Calculated properties

- amorphous InZnO_x (In/Zn = 1/1), O atom (bonded to 4 In; 2.95 Å from the defect) at an O vacancy holding two H (charge +2; as one H on metal and a hydroxyl; the missing O was bonded to 2 In and 2 Zn; nearest metals Zn at 1.9 Å, In at 2.1 Å, Zn at 2.6 Å, In at 3.0 Å and In at 3.6 Å): r²SCAN (remark: not checked against measurements; a learned potential made the glass; without the cell's charged background, about 0.2 eV higher per unit of positive charge; with the core hole its sign may differ) initial-state ΔBE(O 1s) vs. the O mean in the defect-free film -0.23 eV, initial-state contribution to the O 1s binding energy shift, referenced to the same atom with no defect present -0.06 eV
- amorphous GaZnO_x (Ga/Zn = 1/5), Zn atom (bonded to 3 O; to 4 O without the defect; 3.96 Å from the defect) at interstitial H (charge -1; as a hydroxyl; nearest metals Zn at 2.4 Å, Zn at 2.5 Å, Zn at 2.5 Å, Zn at 2.6 Å and Ga at 2.8 Å): r²SCAN (remark: not checked against measurements; a learned potential made the glass; metals trap two of the electrons, and in HSE06 such forms are almost never as stable as charge +1; includes a lasting rearrangement of the glass; without the cell's charged background, about 0.2 eV higher per unit of positive charge; with the core hole its sign may differ) initial-state ΔBE(Zn 1s) vs. the Zn mean in the defect-free film 0.43 eV, initial-state contribution to the Zn 1s binding energy shift, referenced to the same atom with no defect present 0.47 eV
- gas-phase dissociative electron attachment e⁻ + ScEt2(NH2) → ScEt2⁻ + NH2: CCSD(T)//ωB97X-D3(BJ) (remark: not checked against measurements; spin-contaminated) thermodynamic threshold (T = 0 K) 3.63 eV
- clean m-HfO2(001), surface Hf atom (bonded to 5 O and H, and to C of the adsorbate; 0.8 Å below the adsorbate-free surface's top heavy atom) beside intact adsorbed ZnEt2, adsorption density 0.95 nm⁻²: PBEsol ΔSCF on r2SCAN+rVV10 geometries (remark: its lab check passed, but had no case like this; the surface is metastable, as it has a lower form; its calibration, in a metal, may not carry over; less sure for a transition metal in a compound) binding energy E_b of the hafnium 4f7/2 level with respect to the vacuum level of the surface without adsorbates (calibrated to one measured line) 21.99 eV